First-principles data

r²SCAN+rVV10 shifted to the HSE06 gap predicts that Sr2UNpS6 (strontium uranium neptunium sulfide) (No. 14) has a computed offset of the absorption onset above the band gap of 0.09 eV, a photon energy hν at the 10 per micron onset of direct absorption of 2.24 eV, a 589 nm absorption coefficient due to k-conserving transitions of 0.78 per μm and an ideal solar cell efficiency η (thickness L = 0.5 μm, direct absorption) of 19.7 %.
r²SCAN+rVV10 shifted to the HSE06 gap predicts that PdSiS3 (C2/m) has a computed offset of the absorption onset above the band gap of 0.37 eV, a photon energy hν at the 10 per micron onset of direct absorption of 3.04 eV, a 589 nm absorption coefficient due to k-conserving transitions of 0.00 per μm and an ideal solar cell efficiency η (thickness L = 0.5 μm, direct absorption) of 7.4 %.
r²SCAN+rVV10 shifted to the HSE06 gap predicts that FeTiTe3 (iron titanium telluride) (No. 11) has a computed offset of the absorption onset above the band gap of 0.14 eV, a photon energy hν at the 10 per micron onset of direct absorption of 1.03 eV, a 589 nm absorption coefficient due to k-conserving transitions of 48 per μm and an ideal solar cell efficiency η (thickness L = 0.5 μm, direct absorption) of 15.5 %.
r²SCAN+U shifted to the HSE06 gap gives Sr2Ca2Mn3TiO12 (No. 6) a computed offset of the absorption onset above the band gap of 0.26 eV, a photon energy hν at the 10 per micron onset of direct absorption of 2.65 eV, a 589 nm absorption coefficient due to k-conserving transitions of 0.00 per μm and an ideal solar cell efficiency η (thickness L = 0.5 μm, direct absorption) of 13.9 %.